Computed values

Stillinger-Weber (force field) gives CdSeTeZn (space group P3m1, no. 156) ((2+2) SL) a volume per atom of 28.0 Å³ per atom. PET-OMat-S (machine-learned potential) predicts that BrClCsISn (space group P4/mmm, no. 123) ((2+2) SL) has a volume per atom of 42.3 Å³ per atom. GGA-PBEsol predicts that CdPbSeTe (space group R3m, no. 160) has a volume per atom of 28.5 Å³ per atom. MEAM (force field) predicts that CoPd (space group P-3m1, no. 164) ((3+3) SL) has a volume per atom of 13.0 Å³ per atom. vdW-DF-cx gives Co2Ge3Ni2Si (space group P1, no. 1) ((2+2) SL) a volume per atom of 12.9 Å³ per atom. GGA-PBEsol predicts that GeSi7Ta2W2 (space group Imm2, no. 44) ((1+1) SL) has a volume per atom of 14.1 Å³ per atom. GGA-PBEsol gives AlGaIn2P4 (space group Pmm2, no. 25) a volume per atom of 22.7 Å³ per atom. GGA-PBE predicts that Ge2NiPd (space group Pmn21, no. 31) has a volume per atom of 15.2 Å³ per atom.